First-principles data

- Ni3Sb2Te2 (space group Cm): r2SCAN meta-GGA 300 K resistivity of 8-nm-wide square nanowires calculated with the r²SCAN functional 30.2 uOhm cm